Calculated properties

monoclinic HfZrMo₂S₈ [Pm, monoclinic] | LDA (remark: doubtful: it includes the strain energy of another functional's geometry) | mixing energy relative to ZrMoS₄ and HfMoS₄ in the R3m structure -0.086 meV per atom